Simulation summary

DFT-r2SCAN gives L21 Ru2TaAl a mass density of 11.73 g/cm^3, an energy relative to competing phases of -205 meV atom⁻¹, a cohesive energy of the solid of 6.87 eV/atom and a density of states at the Fermi level of 0.01 per eV per atom.
DFT-r2SCAN predicts that AlSiCN in P3m1 has a mass density of 3.25 g/cm^3 and a cohesive energy of the solid of 6.09 eV/atom.
DFT-r2SCAN predicts that SrLaFeMoO6 in P2_1 has a mass density of 6.32 g/cm^3, an energy relative to competing phases of 36 meV atom⁻¹, a cohesive energy of the solid of 6.01 eV/atom and a density of states at the Fermi level of 0.19 per eV per atom.
DFT-r2SCAN gives HfTaB2C in R-3m a mass density of 12.60 g/cm^3, a cohesive energy of the solid of 7.76 eV/atom and a density of states at the Fermi level of 0.113 per eV per atom.
DFT-r2SCAN predicts that Sr4Zr2GeSiO12 in R-3 has a mass density of 5.68 g/cm^3, an energy relative to competing phases of 44 meV atom⁻¹ and a cohesive energy of the solid of 6.26 eV/atom.
DFT-r2SCAN predicts that Hg4Zr12N11 in P-3m1 has a mass density of 8.98 g/cm^3, an energy relative to competing phases of 27 meV atom⁻¹, a cohesive energy of the solid of 6.14 eV/atom and a density of states at the Fermi level of 0.37 per eV per atom.
r²SCAN+rVV10 predicts that V2F9 in P2_1/c has a mass density of 3.28 g/cm^3, an energy relative to competing phases of 14 meV atom⁻¹ and a cohesive energy of the solid of 4.64 eV/atom.
r²SCAN+rVV10 gives Na5Al32Ge4 in P-4m2 a mass density of 2.89 g/cm^3, an energy relative to competing phases of 36 meV atom⁻¹, a cohesive energy of the solid of 3.50 eV/atom and a density of states at the Fermi level of 0.33 per eV per atom.
r²SCAN+rVV10 predicts that Ag6Al8S15 in F23 has a mass density of 3.25 g/cm^3, an energy relative to competing phases of 156 meV atom⁻¹ and a cohesive energy of the solid of 4.09 eV/atom.
DFT-r2SCAN predicts that Nb4Mo2C5 in C2/m has a mass density of 7.93 g/cm^3, an energy relative to competing phases of 81 meV atom⁻¹, a cohesive energy of the solid of 7.26 eV/atom and a density of states at the Fermi level of 0.43 per eV per atom.
DFT-r2SCAN gives CaIrIn4 in Pmma a mass density of 8.26 g/cm^3, an energy relative to competing phases of -17 meV atom⁻¹, a cohesive energy of the solid of 3.60 eV/atom and a density of states at the Fermi level of 0.21 per eV per atom.
DFT-r2SCAN predicts that Cu6GeSi2S9 in Cc has a mass density of 4.16 g/cm^3, an energy relative to competing phases of 16 meV atom⁻¹ and a cohesive energy of the solid of 4.00 eV/atom.